{"compound": "C40 CrSi2", "space_group": "P6222, #180", "system": "uniaxial strain ε = +1.5% along [11-20]", "method": "PBEsol", "E_strained − E_unstrained [meV atom⁻¹]": 3.144, "σ (uniaxial, tension positive) [GPa]": 5.700}
{"compound": "Cu2ZnSnSe2S2", "space_group": "Cmm2, #35", "method": "WC", "ΔEf [eV atom⁻¹]": -0.38}
{"compound": "Cu2GaAlSeS3", "space_group": "P1", "method": "GAM", "ΔEf [eV atom⁻¹]": -0.42}
{"compound": "CdZn2Se3", "space_group": "Imm2", "method": "r²SCAN", "volume per atom [A^3/atom]": 24.6}
{"compound": "SnPb4S2Te3", "space_group": "Cm", "method": "r²SCAN", "remark": "doubtful", "direction-averaged hole mass mh (harmonic mean) [m0]": 0.172}
{"compound": "Ti3N", "space_group": "R-3c", "method": "GFN1-xTB (tight binding)", "volume per atom [A^3/atom]": 13.7}
{"compound": "Sr3P2", "space_group": "C2/m, #12", "measured": "Sr3P2 (phase not stated): formation enthalpy -152 kcal/mol (298 K)", "method": "BLYP", "remark": "doubtful: it includes the strain energy of another functional's geometry", "ΔEf [eV atom⁻¹]": -1.31}
{"compound": "In2TeN", "space_group": "P4/mmm, #123", "method": "LDA", "remark": "doubtful: it includes the strain energy of another functional's geometry", "ΔH_mix relative to InTe (Fm-3m) and InN (Fm-3m) [meV atom⁻¹]": 807.4}
{"compound": "Ta2CoAl3", "space_group": "R-3m, #166", "system": "uniaxial strain ε = +0.5% along [11-20]", "method": "SevenNet-l3i5 (machine-learned potential)", "lowest zone-centre optic mode frequency (negative when imaginary) [1/cm]": 68.47}
{"compound": "In2GaAl2N5", "space_group": "R3m, #160", "method": "PBEsol", "ΔEf [eV atom⁻¹]": -0.59}
{"compound": "Ru5Cu3", "space_group": "P-6m2, #187", "system": "at the lattice parameters of Ru5Pt3", "method": "HSEsol", "density of states within about 0.2 eV of the Fermi energy [states/eV per atom]": 0.609}
{"compound": "AgCuIn2SeSTe2", "space_group": "P1, #1", "method": "r2SCAN+D4+SOC", "volume per atom [A^3/atom]": 27.8}
{"compound": "MgVCl6", "space_group": "R-3, #148", "method": "r²SCAN", "remark": "doubtful: the run may have ended in a false, metastable or unconverged electronic or spin state", "lowest zone-centre optic mode frequency (negative when imaginary) [1/cm]": -117.0}
{"compound": "WMoS3Se", "space_group": "P3m1", "system": "+2.4% uniaxial strain along [0001]", "method": "r2SCAN+D3(BJ)", "strain averaged over the two transverse directions [%]": -0.071}
{"compound": "GaAlSTe2", "space_group": "Cc", "method": "PBEsol", "static relative permittivity": 11.5}
{"compound": "Nb4VCN4", "space_group": "P-6m2, #187", "method": "r²SCAN", "phonon contribution to the basal-plane electrical resistivity at 300 K [uOhm cm]": 17.18, "c-axis ρe-ph at 300 K [uOhm cm]": 90.03, "electron-phonon coupling constant λ": 0.217, "conduction-electron mean free path at 300 K [nm]": 9.472}
{"compound": "TaNb2C3", "space_group": "P-62c", "method": "HSE06", "remark": "doubtful: the cell and its end members may not have kept one structure", "ΔH_mix relative to TaC (P-62m) and NbC (P-62m) [meV atom⁻¹]": -15.09}
{"compound": "bct Si", "space_group": "I4/mmm", "measured": "Si (diamond structure, Fd-3m): band gap 1.12 eV", "method": "r2SCAN0", "computed electronic band gap [eV]": 1.47}
{"compound": "InAl4P3As2", "space_group": "R3m, #160", "method": "GFN1-xTB (tight binding)", "lowest zone-centre optic mode frequency (negative when imaginary) [1/cm]": 25.20}
{"compound": "β-Ga2O3", "space_group": "C2/m, #12", "measured": "band gap 4.8 eV", "method": "evGW0@r2SCAN", "computed electronic band gap [eV]": 4.72}
{"compound": "ScHfV2P2", "space_group": "I4mm", "method": "PBEsol+DMFT", "largest lasting magnetic moment of any d shell in the paramagnetic regime [μB]": 0.132, "largest instantaneous d-shell magnetic moment [μB]": 1.805, "mass enhancement m*/m": 1.171}
{"compound": "Mo5W", "space_group": "P4/mmm", "system": "on the lattice of Ta5W", "method": "PBEsol", "bulk resistivity at room temperature [uOhm cm]": 10.1}
{"compound": "BaMnGa2Ge", "space_group": "P4/mmm, #123", "method": "MACE-MPA-0 (machine-learned potential)", "arithmetic mean of the Voigt and Reuss shear moduli [GPa]": 29.91, "E_Hill [GPa]": 76.06, "second-order elastic constant C11 [GPa]": 152.4, "second-order elastic constant C12 [GPa]": 16.14, "second-order elastic constant C13 [GPa]": 7.43, "second-order elastic constant C33 [GPa]": 133.9}
{"compound": "Ga4AsN3", "space_group": "P-43m", "method": "PET-OMat-S (machine-learned potential)", "volume per atom [A^3/atom]": 14.4}